Ge2SnS3 in P-3m1 was studied in WC, where its heat of formation equals -0.34 eV per atom. Within HSE06+D3, C6H12N2PdS4 in P-1 (at 1.5 GPa) is found to have a theoretical lowest direct bandgap of 3.521 eV. intermetallic Sc2Ir2Al in Immm was studied in GGA-PBEsol, where its lowest optical-branch frequency at the BZ center (negative for an imaginary mode) equals 101.9 cm⁻¹. Within HSEsol, indium manganese zinc fluoride (In2MnZnF6) in Fm-3m (-3% uniaxial strain along [110]) is found to have a highest spin moment of any atom of 4.428 μ_B. Within GGA-PBEsol, Ag2HgGeS2Se2 in Fmm2 is found to have a compression modulus of 60 GPa. Within rVV10, W3NbS6Te2 in Imm2 (on the lattice of W3VS6Te2) is found to have a D(E) averaged from about 0.4 eV below to about 0.4 eV above E_F of 0.327 states/eV per atom. Within r²SCAN+rVV10, MoOBr2 (molybdenum(IV) oxybromide) in C2/m (+3.6% biaxial strain in the (100) plane) is found to have a largest O–ligand distance in the first coordination shell of 1.951 Å and an out-of-plane strain normal to (100) of -3.020 %. Within GGA-PBEsol, thortveitite-type scandium pyrogermanate in C2/m is found to have a heat of formation of -2.64 eV per atom. Within r²SCAN+D3(BJ), C12H18Cd2Cl4N6Se2 in P-1 is found to have a modulus of rigidity (Hill average) of 4.90 GPa, a Young's modulus (Voigt–Reuss–Hill average) of 13.09 GPa and a ν (Hill average) of 0.335. Within HSE, lead aluminum tantalum oxide (Pb2AlTaO6) in P4/mmm is found to have a theoretical lowest direct bandgap of 2.500 eV and a median of the energy distribution of optical transitions of 7.344 eV. Ti3S2Se2Te2 in P3m1 was studied in r²SCAN+rVV10, where its D(E) averaged from about 0.2 eV below to about 0.2 eV above E_F equals 0.330 states/eV per atom. Within HSE06+D3(BJ), C8H8BrNSe2 in P2_1 (at 2 GPa) is found to have a theoretical lowest direct bandgap of 2.260 eV. Al3SbO7 in R3m was studied in MACE-MPA-0 (machine-learned potential), where its elastic stiffness c44 equals 76.28 GPa, its ν (Hill average) equals 0.275, its longitudinal acoustic velocity (polycrystalline average) equals 7.416 km/s, its aggregate shear-wave velocity V_S equals 4.133 km/s and its θ_D from the mean sound velocity equals 603.6 K. Co2PdSiO4 in Fmm2 (-1.5% biaxial strain in the (001) plane) was studied in MACE-MPA-0 (machine-learned potential), where its volume per atom equals 12.1 Å³/atom. Within r²SCAN, Ru3PtAl4 in R-3m (+0.75% biaxial strain in the (0001) plane) (remark: doubtful: the average over energy may be far from the value at the Fermi level itself, and can even change the other way) is found to have a D(E) averaged from about 0.2 eV below to about 0.2 eV above E_F of 0.309 states/eV per atom. Ti3VRu4 in P4/mmm was studied in AM05, where its D(E) averaged from about 0.2 eV below to about 0.2 eV above E_F equals 0.575 states/eV per atom.